{"compound": "monoclinic GeK₂Te₄Th", "space_group": "P2/m", "method": "HSE06 hybrid DFT", "calculated bandgap energy [eV]": 1.70}
{"compound": "monoclinic Rb₃Ba₂NpS₆ (rubidium barium neptunium sulfide)", "space_group": "C2/m", "method": "HSE06 hybrid DFT", "calculated bandgap energy [eV]": 1.80}
{"compound": "tetragonal Li₆FeCl₈ (lithium iron chloride)", "space_group": "I4/mmm", "method": "GW (G₀W₀@HSE06)", "calculated bandgap energy [eV]": 5.36}
{"compound": "Co4PtIn5", "space_group": "P4/mmm", "method": "r2SCAN meta-GGA", "calculated bandgap energy [eV]": 0.00}
{"compound": "tetragonal AuInSe₂ (gold indium selenide)", "space_group": "P4₂/m", "method": "HSE06 hybrid DFT", "calculated bandgap energy [eV]": 2.99}
{"compound": "orthorhombic DyI₂S₂Sm", "space_group": "Pmm2", "method": "r2SCAN+rVV10", "remark": "4f levels left out", "calculated bandgap energy [eV]": 2.91}
{"compound": "triclinic C₁₀H₉N₃O₃", "space_group": "P1̄", "method": "HSE06 hybrid DFT", "calculated bandgap energy [eV]": 4.01}
{"compound": "6H-perovskite Ba₃Ir₂O₉Ti", "method": "HSE06 hybrid DFT", "calculated bandgap energy [eV]": 0.00}
{"compound": "monoclinic C₁₀H₈Br₂CuN₂", "space_group": "C2/c", "method": "HSE06 hybrid DFT", "calculated bandgap energy [eV]": 2.88}
{"compound": "monoclinic BaPdScTe₃ (barium palladium scandium telluride)", "space_group": "P2₁/m", "method": "HSE06 hybrid DFT", "calculated bandgap energy [eV]": 0.00}
{"compound": "monoclinic Cs₂Li₂SrBr₆ (cesium lithium strontium bromide)", "space_group": "C2/m", "method": "HSE06 hybrid DFT", "calculated bandgap energy [eV]": 5.50}
{"compound": "orthorhombic MgMoNiO₉P₂", "space_group": "Pnma", "method": "HSE06 hybrid DFT", "calculated bandgap energy [eV]": 2.07}
{"compound": "tetragonal Ta₂Co₂Al intermetallic", "space_group": "P4/mbm", "method": "r2SCAN meta-GGA", "calculated bandgap energy [eV]": 0.00}
{"compound": "hexagonal CeAuSn intermetallic", "space_group": "P6₃/mmc", "method": "HSE06 hybrid DFT", "calculated bandgap energy [eV]": 0.00}
{"compound": "CsNaAsH", "space_group": "P3m1", "method": "r2SCAN+rVV10", "calculated bandgap energy [eV]": 1.29}
{"compound": "rhombohedral Cs₂RbMg₃H₉ (cesium rubidium magnesium hydride)", "space_group": "R3̄m", "method": "r2SCAN meta-GGA", "calculated bandgap energy [eV]": 3.43}